First-principles data

| crystal | case | method | remark | result |
|---|---|---|---|---|
| zircon-type HfSiO4 | titanium replacing hafnium adjacent to a silicon vacancy defect, ground-state configuration in each charge state | HSE06 | the supercell may bias an open shell's anisotropy; not checked against measurements | change in defect formation energy at -1.5% volumetric strain under hydrostatic deformation, charge state -1, Fermi level at the VBM 39 meV; change in defect formation energy at +1.5% volumetric strain under hydrostatic deformation, charge state -1, Fermi level at the VBM -85 meV; formation enthalpy change of the defect in charge state -1 with -2% equibiaxial strain in the (001) plane, Fermi energy at the valence-band edge -142 meV; formation enthalpy change of the defect in charge state -1 with +2% equibiaxial strain in the (001) plane, Fermi energy at the valence-band edge -134 meV; E_form(ε = -1%) − E_form(ε = 0), uniaxial σ ∥ [100], q = -1, EF = EV, lowest-energy orientation -44 meV; E_form(ε = +1%) − E_form(ε = 0), uniaxial σ ∥ [100], q = -1, EF = EV, lowest-energy orientation -45 meV |
| aluminum nitride (AlN) | gallium replacing aluminum adjacent to a native nitrogen interstitial, ground-state configuration in each charge state | HSE06 | not checked against measurements | change in defect formation energy at -1.5% volumetric strain under hydrostatic deformation, charge state +2, Fermi level at the VBM 288 meV; change in defect formation energy at +1.5% volumetric strain under hydrostatic deformation, charge state +2, Fermi level at the VBM -283 meV; formation enthalpy change of the defect in charge state +2 with -2% equibiaxial strain in the (001) plane, Fermi energy at the valence-band edge 101 meV; formation enthalpy change of the defect in charge state +2 with +2% equibiaxial strain in the (001) plane, Fermi energy at the valence-band edge -137 meV; E_form(ε = -1%) − E_form(ε = 0), uniaxial σ ∥ [100], q = +2, EF = EV, lowest-energy orientation 2 meV; E_form(ε = +1%) − E_form(ε = 0), uniaxial σ ∥ [100], q = +2, EF = EV, lowest-energy orientation -27 meV |